Calculated properties

crystal; space group; system; method; remark; result
Cu₃F₃O₄P; R3; on the lattice of Sn3PO4F3; vdW-DF-cx; -; density of states within about 0.4 eV of the Fermi level 0.555 states/eV per atom
AgAu₆Sn₅; P3m1; -; LDA; -; density of states within about 0.4 eV of the Fermi level 0.397 states/eV per atom
Mn₂Te₃Zn; P3̄m1; -; RPBE; -; "density of states within about 0.4 eV of the Fermi level 0.237 states/eV per atom; largest spin moment on one atom 4.090 μB"
O₇P₂Pb₂; Fd3̄m; -; r2SCAN; doubtful; density of states within about 0.4 eV of the Fermi level 0.292 states/eV per atom
CdSe₆SiW₆; P6̄; -; PBE; -; density of states within about 0.4 eV of the Fermi level 0.342 states/eV per atom
Ta3Ni8Al; R3m; -; revPBE; -; density of states within about 0.4 eV of the Fermi level 1.006 states/eV per atom
Ga₃STe₂; P3m1; P3m1 order with 33% unlike pairs; PBEsol; doubtful: a label or description may not fit the structure that was computed; "density of states within about 0.4 eV of the Fermi level 0.395 states/eV per atom; energy relative to the P-3m1 order with 33% unlike pairs -0.004 meV/atom"
Se₇TeW₂Zr₂; P3m1; on the lattice of W2Mo2Se7Te; vdW-DF-C09; -; density of states within about 0.4 eV of the Fermi level 0.417 states/eV per atom
C₃Mo₂Ta; P6̄m2; -; PBE; -; density of states within about 0.4 eV of the Fermi level 0.402 states/eV per atom
Hf2Ti3VN6; Cm; -; r2SCAN; -; density of states within about 0.4 eV of the Fermi level 0.388 states/eV per atom
CsGa₇; R3̄m; -3% uniaxial strain along [1-100]; PBEsol; -; "density of states within about 0.4 eV of the Fermi level 0.156 states/eV per atom; energy relative to the unstrained cell 4.719 meV/atom; uniaxial stress, positive in tension -2.181 GPa"
AlMg₁₄Sb; P6̄m2; -3.6% biaxial strain in the (10-10) plane, other dimensions held; r2SCAN; doubtful; density of states within about 0.4 eV of the Fermi level 0.342 states/eV per atom
Hf3ZrNb2N6; P3m1; +1.2% biaxial strain in the (0001) plane; optB88-vdW; -; density of states within about 0.4 eV of the Fermi level 0.383 states/eV per atom
Au₈Ca₃; Im3̄m; at 6 GPa; LDA; -; density of states within about 0.4 eV of the Fermi level 0.415 states/eV per atom
CHf₆N₅; P3̄m1; +1% uniaxial strain along [1-100], other dimensions held; r2SCAN; -; "density of states within about 0.4 eV of the Fermi level 0.266 states/eV per atom; energy relative to the unstrained cell 1.638 meV/atom; uniaxial stress, positive in tension 4.838 GPa"
MoSe₈TiZr₂; P2/m; -4.5% uniaxial strain along [010], other dimensions held; PBE+D3(BJ); doubtful: the average over energy may be far from the value at the Fermi level itself, and can even change the other way; density of states within about 0.4 eV of the Fermi level 0.465 states/eV per atom